- tetragonal perovskite barium titanate, N(O) defect, Wyckoff position 2c, coordinated by 2 Ti at an average distance of 1.99 Å: G0W0 from r2SCAN + r2SCAN relaxation energies (remark: the perfect host is probably unstable at 0 K; an unsure finite-size correction; the host's gap is unsure; not converged with the cell's size; not checked against measurements) (+5/+4) thermodynamic transition level above the valence band edge 0.22 eV